At the DFT (r2SCAN) level, Sc2Cu3RhSi4 (space group C222, No. 21) shows an avg. distance from Cu to its 4 NNs of 2.357 Å. According to DFT (r2SCAN), CuAgHgGeS3Te (space group P1, No. 1) has an avg. distance from Cu to its 4 NNs of 2.366 Å. At the hybrid DFT (HSE06) level, CuAgIn2S2Se2 (space group P1, No. 1) shows an avg. distance from Cu to its 4 NNs of 2.414 Å.